Simulation summary

rutile (TiO2), Ag incorporated on the Ti sublattice, charge -2, spin 1/2, about C2h symmetry, nucleus: Ti with 6 O at 1.87 to 2.05 Å, 3.49 Å from the atom with the most spin, mean of 2 alike | DD-PBE0 on HSE06 geometries (remark: hardly checked against measurements for such a metal) | isotropic ⁴⁷Ti hyperfine coupling a: -0.10 MHz | axial ⁴⁷Ti hyperfine coupling b (A∥ = a + 2b): -0.44 MHz